Task: estimate the LDA result for perovskite SrHfO3 with 2 Sn for Hf in 8 formula units (one quasi-random cell, stress-free, space group P21/m, pseudocubic axes a ≤ b ≤ c) (remark: the same calculation in PBEsol on the r2SCAN+rVV10 structure missed its lab check).
Answer: optical dielectric constant along the a axis 4.37, high-frequency dielectric constant along b 4.41 and ε^∞_cc 4.41

Task: estimate the LDA result for rutile TiO2 with 2 La for Ti and 2 interstitial Li in 8 formula units (lowest arrangement found, stress-free, space group P1, the ideal rutile cell's axes a ≤ b) (remark: the same calculation in PBEsol on the r2SCAN+rVV10 structure missed its lab check; the rutile cell is partly reconstructed; another form of the cell is lower in this method).
Answer: optical dielectric constant along the a axis 4.99, high-frequency dielectric constant along b 4.87 and ε^∞_cc 5.16

Q: What does LDA give for perovskite BaZrO3 with 1 In for Zr and 1 interstitial H in 8 formula units (lowest arrangement found, stress-free, space group Pm, pseudocubic axes a ≤ b ≤ c) (remark: the same calculation in PBEsol on the r2SCAN+rVV10 structure missed its lab check)?
A: The optical dielectric constant along the a axis is 4.81, the high-frequency dielectric constant along b is 4.77 and the ε^∞_cc is 4.88.

Q: What does LDA give for the anatase polymorph of TiO₂ with substitution of 1 Ti by Lu and 1 O by F in every 16 formula units (lowest-energy atomic arrangement found, Pmm2 after optimization at zero stress, referred to ideal anatase axes a ≤ b) (remark: the same calculation in PBEsol on the r2SCAN+rVV10 structure missed its lab check)?
A: The optical dielectric constant along the a axis is 6.35, the high-frequency dielectric constant along b is 6.58 and the ε^∞_cc is 5.96.

Q: What does LDA give for rutile TiO2 with 1 La for Ti and 1 Cl for O in 16 formula units (lowest arrangement found, stress-free, space group P1, the ideal rutile cell's axes a ≤ b) (remark: the same calculation in PBEsol on the r2SCAN+rVV10 structure missed its lab check; the rutile cell can't hold a distortion that may lower it)?
A: The optical dielectric constant along the a axis is 6.49, the high-frequency dielectric constant along b is 6.54 and the ε^∞_cc is 7.80.

Q: What does LDA give for perovskite SrZrO₃ with 1 In and 1 Nb both substituting for Zr per 8 formula units (minimum-energy configuration among those sampled, fully optimized, P1̄ symmetry, a ≤ b ≤ c in pseudocubic notation) (remark: the same calculation in PBEsol on the r2SCAN+rVV10 structure missed its lab check)?
A: The optical dielectric constant along the a axis is 4.68, the high-frequency dielectric constant along b is 4.71 and the ε^∞_cc is 4.71.

Task: estimate the PBEsol result for a rutile cell of 16 TiO₂ formula units with 1 Ti replaced with In and 1 H inserted interstitially (most stable configuration found, cell and ions fully relaxed, P1 symmetry, ideal rutile axes (a ≤ b)) (remark: the same calculation in PBEsol on the r2SCAN+rVV10 structure missed its lab check; the rutile cell can't hold a distortion that may lower it).
Answer: optical dielectric constant along the a axis 6.79, high-frequency dielectric constant along b 6.82 and ε^∞_cc 8.07

Task: estimate the PBEsol result for (Na, F) co-substituted perovskite CaTiO₃ (1 Na on Ca sites and 1 F on O sites per 8 formula units) (Pm-symmetry configuration, lowest in energy of those found, stress σ = 0, pseudocubic directions with c ≥ b ≥ a) (remark: the same calculation in PBEsol on the r2SCAN+rVV10 structure missed its lab check).
Answer: optical dielectric constant along the a axis 6.06, high-frequency dielectric constant along b 5.80 and ε^∞_cc 5.94

Q: What does PBEsol give for rutile TiO2 with 1 In for Ti and 1 Ta for Ti in 16 formula units (lowest arrangement found, stress-free, space group Cm, the ideal rutile cell's axes a ≤ b) (remark: the same calculation in PBEsol on the r2SCAN+rVV10 structure missed its lab check; the rutile cell can't hold a distortion that may lower it)?
A: The optical dielectric constant along the a axis is 6.86, the high-frequency dielectric constant along b is 6.86 and the ε^∞_cc is 8.05.

Task: estimate the LDA result for a (111) superlattice of perovskite CaTiO3 and CaZrO3 (3 and 1 cation planes in turn, stress-free, space group P21/c, pseudocubic axes a ≤ b ≤ c) (remark: the same calculation in PBEsol on the r2SCAN+rVV10 structure missed its lab check).
Answer: optical dielectric constant along the a axis 5.81, high-frequency dielectric constant along b 5.83 and ε^∞_cc 5.83

Task: estimate the PBEsol on r2SCAN+rVV10 geometries result for TiO₂ in the rutile structure with Ti partially replaced by Y and Sb (1 and 1, respectively, in 16 formula units) (lowest-energy arrangement identified, zero stress, space group Cm (No. 8), axes of the ideal rutile cell with a ≤ b) (remark: this method missed its lab check; the rutile cell can't hold a distortion that may lower it).
Answer: optical dielectric constant along the a axis 6.76, high-frequency dielectric constant along b 6.76 and ε^∞_cc 7.91

Task: estimate the PBEsol result for Ruddlesden-Popper Sr4Ti3O10 with 1 Ba for Sr in 2 formula units (stress-free, space group Amm2, the ideal Ruddlesden-Popper cell's axes a ≤ b) (remark: the same calculation in PBEsol on the r2SCAN+rVV10 structure missed its lab check).
Answer: optical dielectric constant along the a axis 5.79, high-frequency dielectric constant along b 5.79 and ε^∞_cc 5.54

Task: estimate the PBEsol on r2SCAN+rVV10 geometries result for the anatase polymorph of TiO₂ with substitution of 1 Ti by W and 2 O by N in every 16 formula units (lowest-energy configuration found, zero stress, space group Pm, axes of the ideal anatase cell with a ≤ b) (remark: this method missed its lab check).
Answer: optical dielectric constant along the a axis 6.97, high-frequency dielectric constant along b 7.25 and ε^∞_cc 6.47

Task: estimate the LDA result for perovskite BaTiO3 with 2 Na for Ba and 1 O vacancy in 8 formula units (lowest arrangement found, stress-free, space group Pm, pseudocubic axes a ≤ b ≤ c) (remark: the same calculation in PBEsol on the r2SCAN+rVV10 structure missed its lab check).
Answer: optical dielectric constant along the a axis 6.30, high-frequency dielectric constant along b 5.78 and ε^∞_cc 5.85

Q: What does PBEsol on r2SCAN+rVV10 geometries give for Ba-deficient perovskite BaZrO₃ with 1 Ba-site vacancy and 1 Ba-site Zr per 8 f.u. (lowest-energy arrangement found, fully relaxed cell, space group Pmm2, pseudocubic a ≤ b ≤ c) (remark: this method missed its lab check)?
A: The optical dielectric constant along the a axis is 5.03, the high-frequency dielectric constant along b is 4.94 and the ε^∞_cc is 4.73.

Q: What does PBEsol give for perovskite CaTiO₃ with 1 La and 1 Na both substituting for Ca per 8 formula units (Pm-symmetry configuration, lowest in energy of those found, stress σ = 0, pseudocubic directions with c ≥ b ≥ a) (remark: the same calculation in PBEsol on the r2SCAN+rVV10 structure missed its lab check)?
A: The optical dielectric constant along the a axis is 6.25, the high-frequency dielectric constant along b is 6.12 and the ε^∞_cc is 6.08.